Simulation summary

BiFe2O6Sc (R3), no spin by vdW-DF-cx => D(E) averaged from about 0.2 eV below to about 0.2 eV above EF 0.979 states/eV per atom, energy relative to the ferromagnetically initialized state 325.5 meV per Fe atom
TiW2HfSi4 (Pmm2), -1.2% biaxial strain in the (001) plane by LDA => D(E) averaged from about 0.2 eV below to about 0.2 eV above EF 0.445 states/eV per atom, energy difference ΔE with respect to the unstrained lattice 4.712 meV per atom, average in-plane stress (σxx + σyy)/2 (tensile > 0) -3.836 GPa
rock-salt hafnium nitride (Fm-3m) by r²SCAN => D(E) averaged from about 0.2 eV below to about 0.2 eV above EF 0.308 states/eV per atom, mean carrier speed at the Fermi energy 10.90 10⁵ m/s
ZrSb2 (Fddd) by rSCAN => D(E) averaged from about 0.2 eV below to about 0.2 eV above EF 0.621 states/eV per atom
Ge2SiZr (P3m1) by LDA => D(E) averaged from about 0.2 eV below to about 0.2 eV above EF 0.559 states/eV per atom
AuLi2Mg3 (P-3m1) by PBEsol => D(E) averaged from about 0.2 eV below to about 0.2 eV above EF 0.341 states/eV per atom
TaNbSe5 (Pm) by PBE => D(E) averaged from about 0.2 eV below to about 0.2 eV above EF 0.628 states/eV per atom
AsLa2N2 (I4/mmm), at 2 GPa by r2SCAN+rVV10 (remark: doubtful) => D(E) averaged from about 0.2 eV below to about 0.2 eV above EF 0.828 states/eV per atom
Ni2SSe (P4mm) by PBE => D(E) averaged from about 0.2 eV below to about 0.2 eV above EF 1.144 states/eV per atom, mean carrier speed at the Fermi energy 3.165 10⁵ m/s
NbWSe4 (P-6m2), +2.4% biaxial strain in the (0001) plane by LDA => D(E) averaged from about 0.2 eV below to about 0.2 eV above EF 0.482 states/eV per atom
WC-type molybdenum phosphide, -3% biaxial strain in the (10-10) plane by revPBE => D(E) averaged from about 0.2 eV below to about 0.2 eV above EF 0.424 states/eV per atom, mean carrier speed at the Fermi energy 5.812 10⁵ m/s, energy difference ΔE with respect to the unstrained lattice 38.55 meV per atom, average in-plane stress (σxx + σyy)/2 (tensile > 0) -14.24 GPa
AgAsPb (P42/mmc), at 3 GPa by revPBE (remark: doubtful) => D(E) averaged from about 0.2 eV below to about 0.2 eV above EF 0.264 states/eV per atom